{"formula": "MnFe3Pd2Ni2", "sg": "P4mm", "xc": "PET-OMat-S (machine-learned potential)", "C44 [GPa]": 98.91, "ν_VRH": 0.232, "speed of sound (longitudinal, polycrystalline) [km s⁻¹]": 4.805, "transverse elastic wave velocity in the polycrystal [km s⁻¹]": 2.838, "elastic-constant Debye temperature TD [K]": 400.5}
{"formula": "LaRu2Ge2", "sg": "I4/mmm", "case": "biaxial ε∥ = +1%, (110) plane", "xc": "MACE-MPA-0 (machine-learned potential)", "volume [Å³/atom]": 20}
{"formula": "BaCaTi2O6", "sg": "Amm2", "xc": "PBEsol", "theoretical bandgap energy [eV]": 2.0}
{"formula": "hexagonal tungsten trioxide", "sg": "P6/mmm", "case": "at 20 GPa", "experimental value": "WO3 (P21/c) at ambient pressure: smallest direct gap 3.5 eV (direct optical gap, photoelectrochemical)", "xc": "PBE0@PBE", "theoretical minimum direct energy gap [eV]": 3.745}
{"formula": "InGaSb2", "sg": "P3m1", "xc": "PET-MAD-S 1.6 (machine-learned potential)", "G_VRH [GPa]": 24.47, "VRH-averaged elastic modulus E [GPa]": 62.03, "C11 [GPa]": 79.37, "C12 [GPa]": 30.15, "C13 [GPa]": 21.41, "C33 [GPa]": 95.59}
{"formula": "Cs2NaLaF6", "sg": "Fm-3m", "xc": "PBE", "theoretical minimum direct energy gap [eV]": 6.692}
{"formula": "NiSnO2Cl2", "case": "free-standing 2D crystal", "xc": "HSEsol", "maximum site-projected spin moment [Bohr magnetons]": 1.660}
{"formula": "La7Co2Ag", "sg": "P4/mbm", "xc": "PBE", "volume [Å³/atom]": 29}